Q: What does DD-PBE0 on HSE06 geometries give for a nearest-neighbor C<sub>i</sub>–C<sub>i</sub> pair in diamond cubic silicon (Fd-3m) (charge -1, spin 1/2, about Cs symmetry, nucleus: C with 3 Si at 1.79 to 1.86 Å, part of the defect and with the most spin)?
A: The ¹³C isotropic hyperfine parameter a<sub>iso</sub> is 39.7 MHz, the dipolar ¹³C hyperfine coupling constant T (A∥ = a<sub>iso</sub> + 2T) is 44.1 MHz and the local spin population from Voronoi analysis is 0.506 electrons.

Task: estimate the DFT-r2SCAN result for an In atom (bonded to 6 O; 3.67 Å from the defect) at interstitial H (charge -1; as H on metal; nearest metals In at 1.9 Å, In at 2.0 Å, In at 2.8 Å, In at 2.8 Å and In at 3.3 Å) in amorphous In2O3 (remark: not checked against measurements; a learned potential made the glass; usually not the lowest form at this charge; without the cell's charged background, about 0.2 eV higher per unit of positive charge; with the core hole its sign may differ).
Answer: initial-state In 1s core-level binding energy shift relative to the In average in the defect-free film -0.46 eV and change in the atom's initial-state In 1s binding energy on introducing the defect -0.08 eV

Task: estimate the RPBE//rev-vdW-DF2 result for the elementary step *Zn(C2H5) + *IrCl3 → *Zn(C2H5)Cl + *IrCl2 on the Ir(111) surface (remark: this method puts whole depositions too far uphill; a bond is so stretched that an adsorbate may be little more than its pieces).
Answer: reaction energy with each species adsorbed separately -0.09 eV

Q: What does DFT-PBEsol give for the 8-formula-unit SrTiO<sub>3</sub> perovskite supercell with 3 Hf substituted for Ti (one quasi-random cell, stress-free, space group P1, pseudocubic axes a ≤ b ≤ c) (remark: not checked against measurements; omits the quantum motion that keeps real SrTiO3 non-polar; includes local shifts around the defects)?
A: The average a-axis polar displacement of titanium atoms is 0.081 Å, the mean Ti polar displacement along the b axis is 0.082 Å and the mean Ti polar displacement ⟨u<sub>c</sub>⟩ is 0.046 Å.

Q: What does DFT-r2SCAN give for an interstitial H2 molecule in amorphous In-Zn oxide (In:Zn = 5:1) (remark: a learned potential made the glass; not checked against measurements)?
A: The standard deviation across sites next to voids of the minimum single-hop activation energy for H<sub>2</sub> → M–H + OH (q = 0) is 0.27 eV and the H<sub>2</sub> migration barrier standard deviation (lowest single hop per site, over sites next to voids, defect charge 0) is 0.47 eV.

Q: What does RPBE give for diffusion of Cu-site Si via Cu vacancies in copper (Fm-3m) (path: the lowest for long-range travel)?
A: The activation barrier for hopping is 0.64 eV.

Q: What does DFT-PBEsol give for pseudomorphic Ir on monolayer WS2 (remark: the same calculation in r2SCAN+rVV10 missed its lab check on wetting)?
A: The film growth energy per atom for ML 1 with unstrained bulk metal as the reference (negative sign = wetting) is 3.06 eV, the film growth energy per atom for monolayer 2, referenced to the relaxed bulk metal is 0.73 eV, the film growth energy per atom for monolayer 3, referenced to the relaxed bulk metal is 0.73 eV, the formation energy of the first monolayer per unit area, from the bulk metal and the bare substrate is 5.72 J m-2 and the −E<sub>ads</sub> per atom for the first monolayer, relative to free atoms (positive = bound) is 5.32 eV.

Task: estimate the DFT-r2SCAN result for a free-standing 1.02 nm thick (100) film of RuSi (Pm-3m) (7 atomic layers, both faces Si-terminated) (remark: not checked against measurements; magnetic here, unlike the bulk, perhaps spuriously).
Answer: formation energy per atom relative to the bulk compound at 0 K (chemical potential of excess atoms taken from silicon in the diamond structure) 0.350 eV/atom and nominal-area surface energy γ (0 K, excess atoms at the chemical potential of bulk Si in the diamond structure) 2.31 J m-2

Task: estimate the B3LYP-D4/C-PCM with no outer waters result for the [Sn(C<sub>5</sub>H<sub>7</sub>O<sub>2</sub>)(H<sub>2</sub>O)<sub>2</sub>]⁺ cation in water (distorted seesaw, singlet, ligand bound by 2 carbonyl O; ligand, in any protonation state: acetylacetonate).
Answer: highest harmonic frequency 3818 cm-1

Task: estimate the DD-RSH-CAM result for interstitial Ag in zinc-blende GaAs (F-43m) (remark: a lower state may be missing; this method missed its lab check).
Answer: highest stable charge state 1 e and lowest stable charge state q 0.00 e

Q: What does RPBE give for Sn at the metal/ceramic-type coincidence boundary joining Cu(111) to the Si-terminated (111) face of 3C-SiC (one solute atom per 0.72 nm², matched at 13:9 surface cells, rotated by 13.9°, SiC strained by -1.4% and -1.4%) (remark: the same calculation in r2SCAN missed its lab check; an idealized interface, with no sites tried inside the SiC; the conductor would break within itself first)?
A: The Rice-Wang change in work of separation per solute atom, solute on the Cu fracture surface (negative if embrittling) is -0.87 eV.

Q: What does HSE06-D3(BJ)//r2SCAN+rVV10 give for the reaction ZrBr2* + F* + HBr(g) → ZrBr3* + HF(g) at a top Zr atom (originally bonded to 6 F) on β-ZrF<sub>4</sub> (-111) surface (1.80 nm² cell) (remark: not checked against measurements; a state may be metastable)?
A: The reaction energy of the ligand's uptake is 0.30 eV.

Task: estimate the ωB97M-V//ωB97X-D3(BJ) result for gaseous ZrI3 (name: zirconium triiodide) (remark: a ground state's spin is unsure).
Answer: Zr(4d) character of the attached electron's orbital at the anion's equilibrium geometry 82 %, I(5p) character of the attached electron's orbital at the anion's equilibrium geometry 12 %, fraction of the excess-electron orbital not spanned by the occupied free-atom shells at the anion equilibrium geometry 6 % and rms radius of the added electron's orbital at the anion equilibrium geometry 1.7 Å

Task: estimate the scalar-relativistic MP2 result for an isolated pair of neutral Ar and Rb atoms (lowest electronic state found, head-on collision, by centre-of-mass energy) (remark: not checked against measurements).
Answer: classical turning point at 1000 eV 0.541 Å

Task: estimate the DFT-r2SCAN result for an H atom (neighbours In at 1.79 Å (which has 4 O), In at 2.13 Å (5 O); nearest O at 2.63 and 2.78 Å) at an O vacancy holding two H (charge 0; as two H on metals; the missing O was bonded to 2 In, 1 Ga and 1 Zn; nearest metals In at 2.0 Å, Ga at 2.3 Å, In at 2.5 Å, Zn at 2.5 Å and Zn at 3.4 Å) in low-density a-InGaZnO<sub>4</sub> model with ρ = 4.75 g·cm⁻³ (remark: such values missed their lab check, which had only other elements; a learned potential made the glass).
Answer: ²H quadrupolar coupling constant (C_Q) 0.057 MHz and η (EFG) 0.24

Q: What does harmonic transition-state theory on r2SCAN+rVV10//rev-vdW-DF2 give for the reaction CH3CH(CH3)NC(CH3)NC(CH3)CH3* → CH3CH(CH3)NC(CH3)NC(CH2)CH3* + H* on Al/Ni-terminated NiAl(110) (remark: the same calculation in rev-vdW-DF2 missed its lab check on barriers)?
A: The log10(k<sub>f</sub>/s⁻¹) at 200 °C is 6.9, the log10(k<sub>f</sub>/s⁻¹) at 300 °C is 7.9, the log10(k<sub>f</sub>/s⁻¹) at 400 °C is 8.7, the log10 of the reverse rate constant in s⁻¹ at 300 °C, per site at unit coverages is 4.0 and the log10 of the reactive sticking coefficient at 300 °C is 0.0.

Task: estimate the PBEsol with a finer k-mesh on r2SCAN+rVV10 geometries result for a shorted MIM capacitor with a wurtzite GaN(0001) dielectric and Rh(111) electrodes (8 cation planes thick, fcc Rh strained to fit the film, abrupt single-domain model) (remark: the same calculation in HSE06 missed its lab check; in GaN, electron barriers came out too high and hole barriers too low).
Answer: electron barrier height for polarization directed away from the interface 0.98 eV, n-type SBH (polarization into the interface) 1.15 eV, p-type SBH (polarization away from the interface) 0.92 eV and φ<sub>Bp</sub> at the interface where P points from the film into the electrode 0.75 eV

Q: What does r2SCAN+rVV10 give for a gain peak (mostly the Ge-H stretch of GeH bonded to three Ge) in the infrared difference spectrum (after less before, reacting groups only, field normal to the surface, 20 cm-1 line width) of the step SiH2Cl2(g) → SiHCl2* + H* (at two bonded surface atoms (bare Ge and bare Ge)) on otherwise hydrogen-terminated Ge(110) surface (1.4 nm² cell) (remark: not checked against measurements; this method's intensities are noisy on Si and Ge, and weak ones by twofold or more; the product may have lower forms)?
A: The increase in I<sub>IR</sub> per cell, reported as one line of the same peak amplitude is 18 km/mol.

Q: What does r2SCAN+rVV10 give for wurtzite AlN with Mg on 2.08% of the cation sites and O on 2.08% of the anion sites (stress-free, one quasi-random Al47MgN47O cell, uniform polarization reversal through the layered hexagonal structure) (remark: not checked against measurements)?
A: The ΔE<sub>sw</sub> (switching barrier) is 213.7 meV per formula unit and the energy difference between the reversed and initial states at fixed dopant positions is 0.0 meV per formula unit.

Task: estimate the ωB97M-V//ωB97X-D3(BJ) result for ion-pair production in the gas phase (e + MnO(OH)<sub>2</sub> → MnO(OH)⁺ + OH⁻ + e) (remark: not checked against measurements; spin-contaminated).
Answer: thermodynamic energy threshold E<sub>thr</sub> at 0 K 10.89 eV

Task: estimate the harmonic transition-state theory on optB88-vdW//rev-vdW-DF2 result for the elementary step Ru(C<sub>2</sub>H<sub>5</sub>)(CO)* + * → Ru(CO)* + C<sub>2</sub>H<sub>5</sub>* on Ru(0001) (remark: the same calculation in rev-vdW-DF2 missed its lab check on barriers).
Answer: log10(k<sub>f</sub>/s⁻¹) at 200 °C 7.5, log10(k<sub>f</sub>/s⁻¹) at 300 °C 8.5, log10(k<sub>f</sub>/s⁻¹) at 400 °C 9.2 and log10 of the reverse rate constant in s⁻¹ at 300 °C, per site at unit coverages 10.5

Task: estimate the DFT-HSE06 result for Pd<sub>Ge</sub> in ordered Ge<sub>0.25</sub>Si<sub>0.75</sub> (P-4m2) (an ordered alloy) (remark: less sure for a partly filled d or f shell; this method missed its lab check).
Answer: donor level (+/0) above E<sub>v</sub> 0.13 eV and donor level (+/0) below E<sub>c</sub> 0.79 eV

Task: estimate the r2SCAN+rVV10 result for the reaction N-H* + WF6 → N-WF5* + HF (first ligand exchange) on AlN(10-10) with NH<sub>2</sub> on every surface Al and H on every surface N, one per atom (0.93 nm² cell) (remark: other bonds change too).
Answer: interatomic distance of the newly created W-N bond in the reaction product 1.77 Å

Q: What does DFT-HSE06 give for Cd<sub>Si</sub> in zinc-blende Si<sub>0.5</sub>Ge<sub>0.5</sub> (an ordered alloy, net spin 1 μB at charge -1 and 0 μB at charge -2) (remark: from an extrapolated curve; such barriers missed their lab check, and real ones can be far lower)?
A: The E<sub>b</sub>,n (classical, CC diagram, q = -1 before capture) is 0.23 eV and the classical hole capture barrier at charge -2 from the configuration coordinate diagram is 1.59 eV.

Task: estimate the r2SCAN+rVV10 result for polar orthorhombic (Pca21) HfO<sub>2</sub> with Ti on 25% of the cation sites (stress-free, one quasi-random Hf24Ti8O64 cell, uniform polarization reversal with the polar and spacer layers swapping roles).
Answer: V<sub>TS</sub> per cation 33.35 Å^3 and theoretical bandgap energy (at the transition state) 3.41 eV

Q: What does r2SCAN+rVV10 give for wurtzite-structure ZnO (stress-free) (remark: the same calculation in HSE06 missed its lab check)?
A: The theoretical bandgap energy is 1.21 eV.

Q: What does transition-state theory on rev-vdW-DF2//r2SCAN+rVV10 give for the reaction Mo(CO)6 → Mo(CO)5* + CO* at a full inhibitor layer of butyltrihydroxysilane (bound by Si(nBu)(OH)3 → SiC4H11O3* + ½ H2; 5.4 per nm²), less one molecule per cell, on W (110), bare (1.48 nm² cell, gas at 10 Pa) (remark: not checked against measurements; from a constrained structure, not a true saddle; the inhibitors move aside, over an unknown barrier; the reference layer relaxed to a lower form; with estimated vibrations)?
A: The Arrhenius activation energy referenced to the adsorbed state at 250 °C is 2.14 eV, the common logarithm of the forward reaction rate coefficient (per second, from the adsorbed state) at 250 °C is -10.6 and the log10 of the forward turnover frequency in s⁻¹ at 250 °C, neglecting the reverse reaction is -19.4.

Task: estimate the r2SCAN with HSE06 band edges result for In<sub>Si</sub> in hafnium silicate (I4<sub>1</sub>/amd) (remark: a charge may not be stable; an unsure finite-size correction; the carriers may be the host's own; the host's gap may be too narrow; the carriers probably lie mostly on the host's atoms; this method missed its lab check).
Answer: triple donor level (3+/2+) above E<sub>v</sub> 0.27 eV and triple donor level (3+/2+) below E<sub>c</sub> 6.97 eV

Q: What does r2SCAN+rVV10 give for F-substituted rutile TiO<sub>2</sub>(110) (initially bare, 0.9 O/nm² replaced, 2 F per O) (1.15 nm² cell) (remark: a rebuilt layer, which a real surface needn't reach; sensitive to the slab's thickness)?
A: The ΔE<sub>vac</sub> vs. the unmodified surface (referenced to the potential deep in the slab) is 0.30 eV.

Task: estimate the scalar-relativistic Hartree-Fock result for the Rh + Tl system (two neutral atoms in free space) (lowest electronic state found, classical scattering by the repulsive part of the potential, by centre-of-mass energy) (remark: not checked against measurements).
Answer: σ<sub>MT</sub>(E = 100 eV) 5.76 Å², σ<sub>MT</sub>(E = 300 eV) 3.70 Å², σ<sub>MT</sub>(E = 1000 eV) 2.12 Å² and σ<sub>MT</sub>(E = 3000 eV) 1.20 Å²

Task: estimate the PBEsol + Boltzmann transport with a constant mean free path result for CaPdAl (Pbcm) (r2SCAN structure, axes c < a < b) (remark: the same calculation in r2SCAN missed its lab check; so anisotropic that a polycrystal's value can lie far from the mean).
Answer: ordinary R<sub>H</sub> (B ∥ a, B → 0, 295 K) 1.07 ×10⁻¹⁰ m³/C, low-field Hall coefficient R<sub>0</sub> for H ∥ b at T = 295 K -6.95 ×10⁻¹⁰ m³/C, weak-field ordinary Hall constant at 295 K for a c-axis field (positive if hole-like) -6.66 ×10⁻¹⁰ m³/C and low-field ordinary Hall constant at 295 K, averaged over field directions (positive if hole-like) -4.18 ×10⁻¹⁰ m³/C

Q: What does DFT-r2SCAN give for Fe<sub>i</sub> in sinoite (disilicon dinitride oxide) (remark: a lower state may be missing)?
A: The unpaired-electron count n<sub>unp</sub> at a net charge of +2 is 4, the unpaired-electron count n<sub>unp</sub> at a net charge of +1 is 3, the unpaired-electron count n<sub>unp</sub> at a net charge of -1 is 1, the unpaired-electron count n<sub>unp</sub> at a net charge of -2 is 0.0, the unpaired-electron count n<sub>unp</sub> at a net charge of -3 is 1 and the Fe local moment for q = +2 (PAW sphere) is 3.62 μB.